Compound, Space group, Functional, Unscreened free-carrier plasma energy ħω_p [eV], Lowest bare plasma energy over all polarisations [eV], Lowest plasmon energy [eV], Solar absorptivity of the opaque material [%], Daylight transmission at 10 nm thickness [%], Spectral width of the hyperbolic regime [eV]
Sr4TlSn3, Pmm2, r²SCAN, 2.17, 0.67, 10.67, 57, 24, 0.45